{"compound": "one Cl atom on free-standing monolayer h-BN with a four-vacancy pore of one removed N and its three neighbours, its 6 rim atoms exchanged for O", "system": "landing-site geometry", "method": "r²SCAN+rVV10", "remark": "within the noise", "harmonic wavenumber of the guest with the sheet held still (2nd highest mode) [cm-1]": 48, "harmonic wavenumber of the guest with the sheet held still (3rd highest mode, negative if imaginary) [cm-1]": -53}
{"compound": "single oxygen atom on a suspended single-layer 1H-MoS2 membrane with one sulfur atom missing from its upper side", "system": "at the TS for diffusion through the layer", "method": "r²SCAN+rVV10", "remark": "bonds of the sheet break open; the guest pulls one of the sheet's atoms from its place", "harmonic wavenumber of the guest with the sheet held still (highest mode) [cm-1]": 695, "harmonic wavenumber of the guest with the sheet held still (2nd highest mode) [cm-1]": 528, "harmonic wavenumber of the guest with the sheet held still (3rd highest mode) [cm-1]": 188}
{"compound": "one HF molecule on a free-standing h-BN sheet one atomic layer thick with a hole made by removing 16 atoms in four pyrene-fused rings, its 10 edge atoms each bearing a single H", "system": "at the saddle point for crossing the sheet, with one of the relaxed defect's two inequivalent sides defined as upper", "method": "r²SCAN+rVV10", "remark": "within the noise", "harmonic wavenumber of the guest with the sheet held still (4th highest mode) [cm-1]": 56, "harmonic wavenumber of the guest with the sheet held still (5th highest mode) [cm-1]": 27, "imaginary wavenumber along the path with the sheet held still [cm-1]": 83}
{"compound": "one He atom on free-standing pristine monolayer 1H-MoTe2", "system": "at the transition state for passing through", "method": "r²SCAN+rVV10", "harmonic wavenumber of the guest with the sheet held still (highest mode) [cm-1]": 662, "harmonic wavenumber of the guest with the sheet held still (2nd highest mode) [cm-1]": 552, "imaginary wavenumber along the path with the sheet held still [cm-1]": 345}